Simulation summary

- SeTeTi, isolated sheet, uniaxially strained by +1% along a shortest lattice vector: DFT (LDA) density of states within about 0.2 eV of the Fermi level 0.450 states/eV per atom, energy relative to the unstrained cell 0.567 meV/atom, uniaxial stress, positive in tension 0.507 N/m
- S8Ti5 (C2/m, monoclinic): DFT-PBE density of states within about 0.4 eV of the Fermi level 0.580 states/eV per atom